{"compound": "CaBi2MnO6", "space_group": "R3", "method": "r2SCAN+U and HSE06", "maximum longitudinal piezoelectric stress coefficient [C m⁻²]": 4.49, "absolute value of the hydrostatic piezoelectric modulus dh [pC/N]": 22.9, "largest longitudinal open-circuit electric field per unit uniaxial stress [mV m/N]": 123, "maximum thickness-mode electromechanical coupling coefficient k_t² [%]": 29.4, "peak electromechanical coupling k² of the shear thickness mode [%]": 66.5}
{"compound": "GaAl3N4", "space_group": "Pm", "method": "DFT-r2SCAN", "maximum longitudinal piezoelectric stress coefficient [C m⁻²]": 1.24, "longitudinal piezoelectric d constant maximised over direction [pC/N]": 4.0, "max. piezo charge constant d (shear mode) [pC/N]": 5.1, "absolute value of the hydrostatic piezoelectric modulus dh [pC/N]": 0.5, "largest longitudinal open-circuit electric field per unit uniaxial stress [mV m/N]": 44.9, "maximum thickness-mode electromechanical coupling coefficient k_t² [%]": 4.5}
{"compound": "Cu2MgSnS4", "space_group": "I-42m", "method": "DFT-r2SCAN", "maximum longitudinal piezoelectric stress coefficient [C m⁻²]": 0.27, "longitudinal piezoelectric d constant maximised over direction [pC/N]": 3.7, "max. piezo charge constant d (shear mode) [pC/N]": 7.8, "absolute value of the hydrostatic piezoelectric modulus dh [pC/N]": 0.0, "largest longitudinal open-circuit electric field per unit uniaxial stress [mV m/N]": 41.1, "maximum thickness-mode electromechanical coupling coefficient k_t² [%]": 0.7}
{"compound": "N4 W1 Zn3", "space_group": "#121", "method": "DFT-r2SCAN", "maximum longitudinal piezoelectric stress coefficient [C m⁻²]": 0.38, "longitudinal piezoelectric d constant maximised over direction [pC/N]": 2.1, "max. piezo charge constant d (shear mode) [pC/N]": 4.2, "absolute value of the hydrostatic piezoelectric modulus dh [pC/N]": 0.0, "largest longitudinal open-circuit electric field per unit uniaxial stress [mV m/N]": 18.9, "maximum thickness-mode electromechanical coupling coefficient k_t² [%]": 0.5}
{"compound": "Ga2 S1 Se1 Te1", "space_group": "#9", "method": "r2SCAN+rVV10 and r2SCAN", "maximum longitudinal piezoelectric stress coefficient [C m⁻²]": 0.27, "longitudinal piezoelectric d constant maximised over direction [pC/N]": 5.0, "max. piezo charge constant d (shear mode) [pC/N]": 7.8, "absolute value of the hydrostatic piezoelectric modulus dh [pC/N]": 3.5, "largest longitudinal open-circuit electric field per unit uniaxial stress [mV m/N]": 63.1, "maximum thickness-mode electromechanical coupling coefficient k_t² [%]": 1.2}
{"compound": "beryllium monosulfide", "space_group": "#160", "method": "DFT-r2SCAN", "maximum longitudinal piezoelectric stress coefficient [C m⁻²]": 0.28, "longitudinal piezoelectric d constant maximised over direction [pC/N]": 1.6, "max. piezo charge constant d (shear mode) [pC/N]": 2.6, "absolute value of the hydrostatic piezoelectric modulus dh [pC/N]": 0.0, "largest longitudinal open-circuit electric field per unit uniaxial stress [mV m/N]": 24.6, "maximum thickness-mode electromechanical coupling coefficient k_t² [%]": 0.6}
{"compound": "B3 In1 O6", "space_group": "#5", "method": "DFT-r2SCAN", "maximum longitudinal piezoelectric stress coefficient [C m⁻²]": 0.79, "absolute value of the hydrostatic piezoelectric modulus dh [pC/N]": 10.8, "largest longitudinal open-circuit electric field per unit uniaxial stress [mV m/N]": 417, "maximum thickness-mode electromechanical coupling coefficient k_t² [%]": 8.5, "peak electromechanical coupling k² of the shear thickness mode [%]": 29.3, "maximum effective transverse piezoelectric coefficient e31,f [C m⁻²]": 1.38}
{"compound": "caesium dihydrogen phosphate", "space_group": "#4", "method": "DFT-r2SCAN", "maximum longitudinal piezoelectric stress coefficient [C m⁻²]": 0.09, "longitudinal piezoelectric d constant maximised over direction [pC/N]": 4.1, "max. piezo charge constant d (shear mode) [pC/N]": 7.2, "absolute value of the hydrostatic piezoelectric modulus dh [pC/N]": 2.8, "largest longitudinal open-circuit electric field per unit uniaxial stress [mV m/N]": 78.8, "maximum thickness-mode electromechanical coupling coefficient k_t² [%]": 0.5}